Computed values

Formula & System & Method & Remark & Result \\
\hline
InGaZnO4 (amorphous, low density, 5.53 g/cm³) & Zn atom (bonded to 5 O; 2.57 Å from the defect) at interstitial H (charge -1; as a hydroxyl; nearest metals Zn at 2.4 Å, Zn at 2.6 Å, In at 2.8 Å, Zn at 3.2 Å and In at 3.3 Å) & HSE06 on r2SCAN geometries & such values missed their lab check; a learned potential made the glass; metals trap two of the electrons, and in HSE06 such forms are almost never as stable as charge +1 & ⁶⁷Zn quadrupole coupling constant (C_Q) 16.9 MHz \\
amorphous In-Ga-Zn-O (In:Ga:Zn = 4:1:1) & Zn atom (bonded to 4 O at 1.94 to 2.08 Å), non-defective cell, melt-quench realization 3 & r2SCAN with semicore states & such values missed their lab check; a learned potential made the glass & ⁶⁷Zn quadrupole coupling constant (C_Q) 14.8 MHz \\
amorphous In-Ga-Zn oxide (In:Ga:Zn = 1:3:6) & Zn atom (bonded to 4 O; 3.78 Å from the defect) at an O vacancy (charge +2; the missing O was bonded to 2 Ga and 2 Zn; nearest metals Zn at 2.4 Å, Ga at 2.4 Å, Zn at 2.5 Å, Ga at 3.0 Å and Zn at 3.1 Å) & DFT-r2SCAN & such values missed their lab check; a learned potential made the glass & ⁶⁷Zn quadrupole coupling constant (C_Q) 26.2 MHz; quadrupole asymmetry parameter η 0.39 \\
amorphous In-Zn-O with In:Zn = 1:5 & Zn atom (bonded to 4 O; 3.45 Å from the defect) at interstitial H (charge +1; as a hydroxyl; nearest metals Zn at 2.5 Å, Zn at 2.5 Å, Zn at 2.5 Å, Zn at 2.6 Å and Zn at 2.7 Å) & DFT-r2SCAN & such values missed their lab check; a learned potential made the glass & ⁶⁷Zn quadrupole coupling constant (C_Q) -24.4 MHz; quadrupole asymmetry parameter η 0.68 \\